| Formula | Symmetry | Theory | Theoretical bandgap [eV] |
|---|---|---|---|
| LuCsS₂ | R3̄m, rhombohedral | DFT-PBEsol | 1.8 |